[ωB97M-V//ωB97X-D3(BJ)] gas-phase dissociation ZrCl(OMe)2⁻ → Zr(OMe)2⁻ + Cl (remark: not checked against measurements): E_diss at 0 K = 5.37 eV
[LAK on r²SCAN geometries] a-InGaZnO₄ model prepared by cooling at 270 K/ps, Zn atom (bonded to 4 O; 3.15 Å from the defect) (the lower in coupling of 2 such) at interstitial H (charge +1; as a hydroxyl; nearest metals Ga at 2.4 Å, Zn at 2.4 Å, Zn at 2.6 Å, Zn at 2.9 Å and Zn at 3.2 Å) (remark: such values missed their lab check; a learned potential made the glass): ⁶⁷Zn NQCC (C_Q) = 14.6 MHz
[PBE0-D3(BJ)//ωB97X-D3(BJ)] gas-phase dissociative electron attachment e⁻ + allyl → CH2=C=CH2 + H⁻, parent molecule: allyl radical (remark: not checked against measurements): reaction threshold energy from thermochemistry at 0 K = 1.90 eV
[B2GP-PLYP-D3(BJ)//ωB97X-D3(BJ)] CF₂Cl + I⁺ + 2e⁻ channel in the electron ionization of gas-phase CF₂ClI (remark: this method's mean absolute error is over its lab check's limit): reaction threshold energy from thermochemistry at 0 K = 12.26 eV
[r²SCAN+rVV10] clean GaN(101̄0), etch step PF3(g) → F (on 1 Ga) + PF2 (on 1 Ga and 1 N) (PF3 breaking its P-F bond), cell area 0.99 nm² (remark: charges from the smooth valence density): summed Bader partial charge of the atoms supplied by the gas (after reaction, before product desorption) = 0.16 e
[PBEsol] Zn-Zr co-doped h-BN-like AlN (8.33% Zn, 8.33% Zr of cation sites), constrained to be planar, relaxed lattice parameters and positions (zero stress), one Al₄₀Zn₄Zr₄N₄₈ SQS, no configurational averaging (remark: not checked against measurements): total energy difference with respect to the wurtzite phase = 155.0 meV per formula unit
[RPBE at r²SCAN's lattice] monoclinic HfO₂, interstitial H paired with an O self-interstitial, C1 geometry, q = -1: bond length r(H–O) in the defect centre = 0.972 Å, H···A distance (A = nearest acceptor faced by the defect H, here O) = 1.94 Å
[RPBE ΔSCF on r²SCAN+rVV10 geometries] adsorbate-free W(110), C atom (in C5H5; bonded to H and 2 C, and to W of the surface; C-C 1.47 to 1.49 Å, C-surface W 2.14 Å; one of 2 alike) of the adsorbed product of the step RuCp2 → Ru(C5H5)* + C5H5*, areal coverage of 0.88 per square nanometer (remark: not checked against measurements; the product may have lower forms): work-function-corrected C 1s BE shift (adsorbate-free surface Φ added) relative to C bonded to H, 2 C and Ru in gas-phase Ru(C5H5)2 = -1.65 eV
[r2SCAN] amorphous multicomponent oxide with In, Ga and Zn cations in a mole ratio of 5:1:6, Zn atom (bonded to 4 O; 3.77 Å from the defect) at an O vacancy holding one H (charge +1; as H on metal; the missing O was bonded to 2 In and 2 Zn; nearest metals Zn at 1.9 Å, In at 2.0 Å, In at 2.2 Å, Zn at 2.4 Å and Zn at 3.0 Å) (remark: such values missed their lab check; a learned potential made the glass): ⁶⁷Zn NQCC (C_Q) = 18.5 MHz, asymmetry parameter η of the electric field gradient tensor = 0.29
[r²SCAN+rVV10] Ca-doped monoclinic HfO₂ (P21/c) with Ca on 3.12% of cation sites and charge-compensating vacancies on 1.56% of O sites, polar-phase (001) in-plane lattice, ε∥ = +3%, this phase in its lowest-energy epitaxial orientation, single quasirandom Hf₃₁CaO₆₃ supercell: effective coordination number around Ca = 5.9, average length of bonds to Ca = 2.275 Å, effective coordination number around Hf = 6.6, average length of bonds to Hf = 2.127 Å, effective coordination number around O = 3.4, average length of bonds to O = 2.132 Å
[optB88-vdW//rev-vdW-DF2] the reaction 1/2 [CoCl2]2(g) + 2 AlI3(g) → Co(s) + 2 AlClI2(g) + I2(g) (remark: this method missed its lab check, putting depositions too far uphill): ΔEel for the reaction = -0.78 eV, reaction free energy at 200 °C with each gas at 1 bar = -0.99 eV, reaction free energy at 300 °C with each gas at 1 bar = -1.03 eV, reaction free energy at 400 °C with each gas at 1 bar = -1.07 eV
[ωB97M-V//PBE0-D3(BJ)] gas-phase reaction PEt → P + Et: bond-breaking enthalpy at 298 K = 261.8 kJ/mol, G(products) − G(reactants) at 298 K and 1 bar = 222 kJ/mol, G(products) − G(reactants) at 500 K and 1 bar = 196 kJ/mol, G(products) − G(reactants) at 700 K and 1 bar = 169 kJ/mol